Computed values

Crystal, Space group, Functional, Calculated energy band gap [eV]
CeF8K2Na, I-4m2, r2SCAN, 0.0
Mg2RaS3, Immm, HSE06, 3.2
CaCuScSe3, P2_1/m, HSE06, 1.2
Fe2I8Tc, C2/m, r²SCAN+U+rVV10, 0.8
Cs2GeOSSe, C2/m, HSE06, 3.6
Ag3F9Hf, Cc, HSE06, 1.2
GaPd6Sb, P4/mmm, HSE06, 0.0
HfNa2Se6U2, C2/m, HSE06, 0.5